Calculated properties

DFT-PBEsol run on V2FeRu (space group Pmma), 2 + 2 superlattice finished: average distance from Fe to its 8 nearest neighbors = 2.480 Å
DFT-PBEsol run on MnVFeSi (space group Pmm2), 2 + 2 superlattice (remark: doubtful) finished: average distance from Fe to its 8 nearest neighbors = 2.452 Å